Computed values

AgBr$_{5}$CaCs$_{2}$ (Cmc2$_{1}$, #36)
functional: r²SCAN+rVV10
nearest neighbours (Ag–Br): 2.59 Å
nearest neighbours (Ca–Br): 2.83 Å
nearest neighbours (Cs–Br): 3.47 Å

Y2MgAg3 (P-3m1)
functional: r²SCAN
nearest neighbours (Mg–Ag): 2.94 Å
nearest neighbours (Y–Ag): 3.01 Å

NpRb$_{3}$S$_{8}$Tb$_{3}$ (R$\bar{3}$m, #166)
functional: r²SCAN+rVV10
nearest neighbours (Np–S): 2.71 Å
nearest neighbours (Tb–S): 2.76 Å
nearest neighbours (Rb–S): 3.32 Å

Br$_{3}$Ga (P2$_{1}$/c, #14)
functional: r²SCAN+rVV10
nearest neighbours (Ga–Br): 2.27 Å